We ran r²SCAN+rVV10 on the reaction OH(surface) + 1/2 Br2(g) → Br(surface) + 1/2 O2(g) + 1/2 H2(g) on β-Si3N4(0001) with 6.0 OH and 6.0 NH per nm², after replacing 0.7 OH per nm² by Br (simulation cell with a 1.50 nm² cross-section parallel to the surface) (remark: not checked against measurements; the starting surface has a lower form) and found that its mean reaction energy between zero coverage and this coverage is 2.35 eV. When the reaction H(surface) + 1/2 Cl2(g) → Cl(surface) + 1/2 H2(g) on Ge(110):H, one H on each top Ge atom, after substituting Cl for 0.7 H per nm² (simulation cell with a 1.36 nm² cross-section parallel to the surface) is calculated with r²SCAN+rVV10 (remark: this method missed its lab check on metals), the mean reaction energy between zero coverage and this coverage is -1.70 eV. We ran r²SCAN+rVV10 on the reaction Cl(g) → Cl(surface) on Cl-covered Si(111) at 3.9 Cl atoms/nm², starting from the clean (2×2) reconstruction with adatoms and rest atoms (simulation cell with a 1.53 nm² cross-section parallel to the surface) (remark: this method missed its lab check on metals) and found that its mean reaction energy between zero coverage and this coverage is -4.10 eV. We ran RPBE//r²SCAN+rVV10 on the reaction F(g) → F(surface) on initially bare Rh(100), after adsorbing 3.5 F per nm² (1.15 nm² cell) (remark: r2SCAN+rVV10 missed its lab check) and found that its mean reaction energy between zero coverage and this coverage is -3.44 eV. When the reaction N(surface) + 3 HF(g) → 3 F(surface) + NH3(g) on F-substituted (3.0 N per nm², 3 F per N removed) GaN(10-10) with one F atop each top Ga and one H atop each top N (simulation cell with a 0.99 nm² cross-section parallel to the surface) is calculated with HSE06//r²SCAN+rVV10 (remark: not checked against measurements; a rebuilt layer, which a real surface needn't reach), the mean reaction energy between zero coverage and this coverage is -1.09 eV and the mean ΔE_rxn from 2.0 nm⁻² up to this coverage is -1.30 eV. When the reaction NH3(g) → N(surface) + 3/2 H2(g) on initially unpassivated ruthenium (10-10) surface with nitrogen adsorbed to an areal density of 4.4 atoms/nm² (simulation cell with a 0.92 nm² cross-section parallel to the surface) is calculated with r²SCAN+rVV10 (remark: this method missed its lab check; r2SCAN+rVV10's magnetism here may be an artefact), the mean reaction energy between zero coverage and this coverage is 0.16 eV. We ran r²SCAN+rVV10 on the reaction HI(g) → I(surface) + 1/2 H2(g) on initially unpassivated gold (100) surface with iodine adsorbed to an areal density of 3.0 atoms/nm² (simulation cell with a 1.34 nm² cross-section parallel to the surface) (remark: this method missed its lab check) and found that its mean reaction energy between zero coverage and this coverage is -1.50 eV.